Calculated properties

trinickel aluminide (Ni3Al) (Pm-3m), L1₂, sheared along [11-2] on (111), normal and other shear stresses relaxed | PBEsol | total magnetic moment per 4-atom cell at 0% shear strain: 0.72 Bohr magnetons | total magnetic moment per 4-atom cell at 1.4% shear strain: 0.72 Bohr magnetons | total magnetic moment per 4-atom cell at 3.5% shear strain: 0.70 Bohr magnetons | total magnetic moment per 4-atom cell at 7% shear strain: 0.63 Bohr magnetons | total magnetic moment per 4-atom cell at 10.5% shear strain: 0.48 Bohr magnetons